Formula; Symmetry; Case; Theory; Remark; Result; experiment
monoclinic Ga2SSeTe(010); Cc; 10.3 Å slab; DFT-HSE06; -; calculated minimum direct band gap 1.847 eV; -
tetragonal Pt8Mg(110); I4/mmm; 5.9 Å slab; DFT-PBEsol; -; surface energy per unit area 2.21 J/m2; -
TaWMoP3; P-6m2; -; HISS; -; electronic density of states near the Fermi level (within about 0.4 eV) 0.335 states/eV per atom; -
monoclinic MoHfSb4; Cm; -; vdW-DF3-opt1; -; calculated band-gap energy 0.00 eV; -
rhombohedral RuNbZr3; R3m; -; DFT-r2SCAN; -; "electronic density of states near the Fermi level (within about 0.4 eV) 0.870 states/eV per atom; Zr4Ru–Nb4Ru mixing energy (R-3m endmembers as reference) 7.055 meV per atom"; -
orthorhombic RhRu3(100); Imm2; 4.0 Å slab; HSEsol; -; work function φ 4.58 eV; -
tetragonal GaZn2Ir4Ti; P4/mmm; -; DFT-r2SCAN; -; "lattice parameter along the a axis 4.268 Å; cell length c 6.070 Å"; -
monoclinic GaInP2(010); Cm; 10.0 Å slab; DFT (LDA); -; calculated band-gap energy 0.99 eV; bulk In0.5Ga0.5P (alloy): band gap = 1.99 eV (13 K, direct)
cubic KAt (potassium astatide); Fm-3m; (110) face, 12.7 Å slab; DFT-r2SCAN; -; surface energy per unit area 0.19 J/m2; -
triclinic Hg2CdSeO6(100); P-1; 11.9 Å slab; DFT-r2SCAN; -; electron affinity 5.40 eV; -
Ag6Al; C2/m; (001) surface, 12.6 Å film; vdW-DF2; doubtful: it includes the strain energy of another functional's geometry; surface energy per unit area 0.75 J/m2; -
NbNi2; P63/mmc; (10-10) surface, 12.3 Å film; DFT-r2SCAN; -; electronic density of states near the Fermi level (within about 0.2 eV) 1.262 states/eV per atom; -
KGdTe4; P4/nbm; (100) surface, 6.7 Å film; DFT-r2SCAN; -; total magnetic moment per atom 1.17 μ_B/atom; -
trigonal SnNbS2Se2; P-3m1; vanadium atom occupying a Sn lattice site, on 1 of 4 sublattice sites; r2SCAN+rVV10; -; substitutional energy -1.32 eV; -
monoclinic AlIn3P3Sb; Pm; neutral Al-on-In antisite (Al_In) (next to 4 P), 32-atom supercell; MGGAC; -; "calculated widest band gap in the vicinity of the Fermi level 0.848 eV; calculated energy separation between the highest filled and lowest empty states 0.848 eV"; -
rhombohedral SrS2O6 (strontium dithionate); R3; -; HSE06+D3; -; calculated minimum direct band gap 7.402 eV; -
orthorhombic magnesium silicon nitride; -; Au atom occupying a Si lattice site (Au_Si), doped with 25% gold; DFT-r2SCAN; doubtful: the moment doesn't fit the electron count, so bands are partly filled on this k-mesh; "calculated widest band gap in the vicinity of the Fermi level 2.126 eV; calculated energy separation between the highest filled and lowest empty states 0.000 eV"; undoped MgSiN2 (Pna21): band gap = 5.6 eV (X-ray emission and absorption)
tetragonal Ni2Rh2AsP; P4mm; -; DFT-HSE06; -; electronic density of states near the Fermi level (within about 0.4 eV) 0.104 states/eV per atom; -
WMoS2Se2; P3m1; Sb substituting for Se (next to 3 W), 12.5% Sb; HSE06+D3(BJ); doubtful; "total spin magnetic moment of the cell 0.500 μB; maximum spin magnetic moment on a single atom 0.100 μB"; -
monoclinic AgNiS4; P2/c; neutral Ag vacancy (V_Ag), 24-atom supercell; PBEsol+DMFT; -; "largest local d moment surviving at long times in the paramagnet 0.294 μB; maximum short-time (τ = 0) d-shell moment 1.073 μB"; -
orthorhombic Au8Sc3Hf3; Amm2; -; DFT-HSE06; -; calculated band-gap energy 0.00 eV; -
orthorhombic Ir2Sr2Si5Ge; Amm2; -; DFT-r2SCAN; -; "electronic density of states near the Fermi level (within about 0.4 eV) 0.351 states/eV per atom; SrIrGe3–SrIrSi3 mixing energy (I4mm endmembers as reference) -7.814 meV per atom"; -
tetragonal HgCdS2; I-42d; neutral Cd-on-Hg antisite (Cd_Hg), 32-atom supercell; DFT (LDA); -; calculated energy separation between the highest filled and lowest empty states 0.096 eV; -
monoclinic Pt2HfS3Se3; Cm; 2D sheet, 2 ML; r2SCAN+D3(BJ); -; cleaving energy 0.42 J/m2; -